Simulation summary

With r2SCAN meta-GGA, we obtain for a Ga atom (bonded to 4 O; 3.47 Å from the defect) at an O vacancy (charge 0; the missing O was bonded to 2 Ga and 2 Zn; nearest metals Ga at 1.5 Å, Zn at 1.6 Å, Zn at 2.3 Å, Ga at 2.7 Å and Ga at 3.5 Å) in non-crystalline In–Ga–Zn oxide with [In]:[Ga]:[Zn] = 1:3:6 (remark: not checked against measurements; a learned potential made the glass; with the core hole its sign may differ) an initial-state Ga 1s core-level binding energy shift relative to the Ga average in the defect-free film of 0.06 eV and an initial-state gallium 1s core-electron binding energy minus that of the same atom without the defect of -0.10 eV.